Compound, Space group, System, Theory, Remark, Result
ordered Si₁.₅Ge₀.₅C, Cm, "ε_biax = +1.5% in the (001) plane, all other strains zero", PBEsol, -, calculated band gap 0.0 eV
Cs₂TlCl₃, Immm, -, PBEsol, doubtful, hole mass (harmonic mean over directions) 1.284 m_e
TiCo₇, P6̄m2, -, MACE-MPA-0 (machine-learned potential), -, shear modulus (Hill average) 67.12 GPa; Young's modulus (Hill average) 179.0 GPa; elastic constant C11 277.9 GPa; elastic constant C12 150.8 GPa; elastic constant C13 104.0 GPa; elastic constant C33 340.7 GPa
TaMnRu6, P4/mmm, -, r2SCAN, doubtful, density 12.38 g/cm³; mean distance to the nearest neighbour 2.650 Å; lattice constant a 5.432 Å; lattice constant c 3.829 Å; mean distance from the Ru site to its 12 nearest neighbours 2.714 Å
Ba₃PbO₄, Amm2, -, WC, -, volume 20 Å³ per atom
WSnS2Se2, R3m, at 1.5 GPa, HSE06+D3(BJ), doubtful, calculated band gap 0.2 eV
Mn₃Co₂Pt₃Ni₄, P2/m, "+3.38% shear, axes [100] and [010]", PBEsol, -, density of states within about 0.4 eV of the Fermi level 1.260 states/eV per atom; spin polarisation near the Fermi level 7.19 %; largest spin moment on one atom 3.224 μB; energy relative to the unstrained cell 4.808 meV/atom; shear stress 3.795 GPa
ScWN₃, Pmc2₁, -, PET-MAD-S 1.6 (machine-learned potential), -, bulk modulus 170 GPa
VAu₆Cu, P4/mmm, -, LDA, doubtful: it includes the strain energy of another functional's geometry, formation energy 0.1 eV per atom
ordered In₀.₅Al₁.₅AsBi, P3m1, using the InAl₃As₂Sb₂ cell parameters, LDA, -, density of states within about 0.2 eV of the Fermi level 0.128 states/eV per atom
Ga4Ge4Te3S, Pm, -, HSE06+D3(BJ), -, calculated smallest direct gap 0.962 eV
Cd₂PtO₄, Cmmm, -, r2SCAN, -, formation energy -1.0 eV per atom